Calculated properties

Task: estimate the PBEsol result for a neutral interstitial H atom in tetragonal strontium orthogermanate (Sr<sub>2</sub>GeO<sub>4</sub>) (#139) (35-atom cell).
Answer: maximum host-atom displacement 0.281 Å

Task: estimate the r2SCAN result for a neutral Co monovacancy (site 2 of 3) in orthorhombic Co<sub>5</sub>PdNi<sub>6</sub> (#65) (36-atom cell, from the pure elements).
Answer: formation energy E<sub>f</sub> 1.72 eV

Task: estimate the r2SCAN+SOC result for a neutral native Sr interstitial in orthorhombic Sr<sub>3</sub>Pd<sub>4</sub>Sb<sub>4</sub> (#71) (33-atom cell, from the pure elements) (remark: doubtful: it includes the strain energy of another functional's geometry).
Answer: formation energy E<sub>f</sub> 1.18 eV

Task: estimate the PBEsol result for a Mn atom occupying a Cr lattice site (next to 5 Cr and 7 Rh) in monoclinic Cr<sub>3</sub>Rh<sub>4</sub> (#12) (16.7% Mn) (remark: doubtful).
Answer: a-axis length 8.319 Å, cell length b 3.671 Å, lattice constant c 5.858 Å, avg. dopant–NN distance (12 neighbors) 2.599 Å and ΔV/V (per-atom volumes) 0.133 %

Task: estimate the Stillinger-Weber (force field) result for HgZn2S3 (R3m).
Answer: mean atomic volume 21.5 Å³/atom

Task: estimate the HSE12 result for rhombohedral CdGaAsSe (#160).
Answer: calculated band gap 1.35 eV

Task: estimate the PBEsol+DMFT result for trigonal NbSn<sub>3</sub>S<sub>8</sub> (#156).
Answer: largest persistent d-electron local moment in the paramagnet 0.278 μ_B and largest instantaneous d-shell magnetic moment 1.693 μ_B

Q: What does HSEsol+SOC give for the (110) surface of CaY2Cu (P4/mmm) (12.4 Å film)?
A: The work function φ is 3.04 eV.

Task: estimate the r2SCAN result for trigonal Au<sub>7</sub>Ag<sub>2</sub> (#162).
Answer: mean atomic volume 17.5 Å³/atom

Task: estimate the WC result for the tetragonal Ag<sub>3</sub>Cu (110) surface (#123) (4.0 Å film).
Answer: work function φ 4.44 eV

Q: What does r2SCAN give for a Cr atom occupying a Mn lattice site in rhombohedral Na<sub>2</sub>PbMnCl<sub>6</sub> (#146) (1 in 4)?
A: The a-axis length is 6.907 Å, the lattice constant c is 18.65 Å, the avg. dopant–NN distance (6 neighbors) is 2.508 Å and the ΔV/V (per-atom volumes) is -0.246 %.

Q: What does HSE06 give for a Hg atom occupying a Cd lattice site (site 2 of 3) in monoclinic ordered Cd<sub>0.6</sub>Zn<sub>0.4</sub>S<sub>0.6</sub>Te<sub>0.4</sub> (#8) (1 in 9)?
A: The calculated largest spacing between adjacent energy levels near the Fermi level is 1.360 eV and the calculated energy of the lowest unoccupied state relative to the highest occupied state is 1.360 eV.

Q: What does PBEsol give for a neutral Mg-on-Al antisite in Mg6ZnAl (C2/m) (32-atom cell, from the pure elements)?
A: The formation energy E<sub>f</sub> is 0.07 eV.

Q: What does HSE06 give for the orthorhombic Cs<sub>2</sub>CaClI<sub>3</sub> (010) surface (#71) (9.1 Å film)?
A: The calculated band gap is 4.46 eV.

Q: What does r2SCAN give for an Al atom occupying a Ga lattice site in tetragonal Ti<sub>5</sub>Ru<sub>4</sub>Ga (#123) (1 in 4)?
A: The a-axis length is 3.084 Å, the lattice constant c is 15.38 Å, the avg. dopant–NN distance (14 neighbors) is 2.891 Å and the ΔV/V (per-atom volumes) is 0.145 %.

Q: What does HSE06 give for a N atom occupying a C lattice site (next to 2 Hf, 1 Mo and 3 Zr) in triclinic HfZr<sub>2</sub>MoC<sub>4</sub> (#2) (1 in 16)?
A: The energy of substitution is -1.80 eV.

Task: estimate the r2SCAN+D3(BJ)-ATM result for a neutral native Ti interstitial in tetragonal titanium monotelluride (TiTe) (#129) (32-atom cell).
Answer: density of states N(E) averaged over approximately E<sub>F</sub> ± 0.4 eV 0.773 states/eV per atom

Q: What does r2SCAN+rVV10 give for an In atom occupying a Cd lattice site in monoclinic ordered Cs<sub>0.5</sub>Rb<sub>1.5</sub>CdSn (#6) (25% In)?
A: The calculated energy of the lowest unoccupied state relative to the highest occupied state is 0.000 eV.

Task: estimate the r2SCAN result for a Mn atom occupying a Mo lattice site (site 1 of 2) in rhombohedral Mo<sub>2</sub>GaC (#160) (12.5% Mn).
Answer: density of states N(E) averaged over approximately E<sub>F</sub> ± 0.4 eV 0.461 states/eV per atom, spin polarisation in the vicinity of the Fermi level -5.66 %, cell spin magnetic moment 2.911 μ_B and maximum local spin moment 3.049 μ_B

Task: estimate the r2SCAN result for neutral Ga on the P site in orthorhombic ordered GaP<sub>0.25</sub>As<sub>0.25</sub>Sb<sub>0.5</sub> (#25) (32-atom cell, from the pure elements).
Answer: formation energy E<sub>f</sub> 1.58 eV

Q: What does r2SCAN give for tetragonal Mg<sub>3</sub>Y<sub>4</sub>Ir (#123)?
A: The density of states N(E) averaged over approximately E<sub>F</sub> ± 0.4 eV is 0.756 states/eV per atom.

Task: estimate the r2SCAN result for a Ge atom occupying an In lattice site (site 2 of 3) in trigonal In<sub>3</sub>B<sub>3</sub>P<sub>5</sub>As (#156) (1 in 9).
Answer: a-axis length 3.659 Å, lattice constant c 19.01 Å, avg. dopant–NN distance (4 neighbors) 2.341 Å and ΔV/V (per-atom volumes) -1.291 %

Task: estimate the vdW-DF3-opt2 result for a Ge atom occupying an Al lattice site (5-fold site) in tetragonal LaAl<sub>3</sub>Si (#107) (1 in 15).
Answer: density of states N(E) averaged over approximately E<sub>F</sub> ± 0.4 eV 0.453 states/eV per atom

Task: estimate the EAM (force field) result for rhombohedral Fe<sub>3</sub>Ni<sub>5</sub> (#160) (remark: without LO-TO splitting).
Answer: ω<sub>max</sub>(Γ) 446 cm⁻¹